Calculated properties

With DD-r²SCAN, we obtain for N(S) in 2H-MoS₂ (P6₃/mmc) (total magnetic moment 1 μB for q = 0 and 0 μB for q = -1) (remark: such barriers missed their lab check, and real ones can be far lower) a Marcus barrier height for hole trapping at the defect with charge -1 of 0.66 eV.
Calculations on a Mg(Si)-Si(C) pair in 4H-SiC (P6₃mc) (Si at the h site, C at the k site, total moment 2 μB for q = +2 and 1 μB for q = +1, metastable geometry for q = +2) with DD-r²SCAN (remark: it has rearranged away from the named sites; one charge is never the lowest (negative U); such barriers missed their lab check, and real ones can be far lower) yield a Marcus electron-capture barrier, q = +2 of 1.30 eV, a classical thermal barrier for hole capture from the 1D configuration-coordinate model, starting charge state +1 of 0.09 eV and a Marcus barrier height for hole trapping at the defect with charge +1 of 0.02 eV.
With DD-r²SCAN, we obtain for C(O) in polar orthorhombic HfO₂ (Pca2₁) (O site, CN = 4 (Hf), d_avg = 2.18 Å, M = 0 μB (q = +2), 1 μB (q = +1), metastable at q = +2) (remark: a lower electronic state was found; such barriers missed their lab check, and real ones can be far lower) a Marcus electron-capture barrier, q = +2 of 1.03 eV, a classical thermal barrier for hole capture from the 1D configuration-coordinate model, starting charge state +1 of 0.55 eV and a Marcus barrier height for hole trapping at the defect with charge +1 of 0.40 eV.
Calculations on a C(O)-v(O) pair in alpha-quartz SiO₂ (P3₂21) (μ_tot(q = +3) = 1 μB, μ_tot(q = +2) = 0 μB, q = +2 in a metastable atomic configuration) with HISS (remark: one charge is never the lowest (negative U); a lower electronic state was found; the pair isn't bound at some charges; an unsure charge correction; one vibration describes it poorly; such barriers missed their lab check, and real ones can be far lower) yield a Marcus electron-capture barrier, q = +3 of 1.36 eV, a classical thermal barrier for hole capture from the 1D configuration-coordinate model, starting charge state +2 of 0.10 eV and a Marcus barrier height for hole trapping at the defect with charge +2 of 0.04 eV.